Calculations on BaCu₃ in R3̄m, no. 166 with GGA-PBEsol yield a formation enthalpy of -0.01 eV atom⁻¹.